[r²SCAN] zincblende ZnSe in F-43m, under biaxial strain of +1.5% in the (001) plane: computed lowest direct bandgap = 1.778 eV; vs measured: unstrained ZnSe (F-43m): band gap 2.58 eV (298 K)
[GGA-PBEsol] BiVSe4 (bismuth vanadium selenide) in Cmmm: E_f = -0.21 eV atom⁻¹